First-principles data

Q: What does harmonic transition-state theory on r2SCAN+rVV10//rev-vdW-DF2 give for the reaction Ni(iPr-dad)2* → Ni(iPr-dad)* + iPr-dad* on Al/Ni-terminated NiAl(110) precovered with 0.6 iPr-dad per nm² (1.64 nm² cell, iPr-dad: 1,4-diisopropyl-1,4-diazabutadiene) (remark: the same calculation in rev-vdW-DF2 missed its lab check on clean surfaces' barriers; the path may rise further; only an estimate, as no saddle converged; may be too fast, as any rise to the separated fragments isn't counted)?
A: The log₁₀ of the forward rate constant kf (s⁻¹) at 200 °C is 2.9, the log₁₀ of the forward rate constant kf (s⁻¹) at 300 °C is 4.3 and the log₁₀ of the forward rate constant kf (s⁻¹) at 400 °C is 5.2.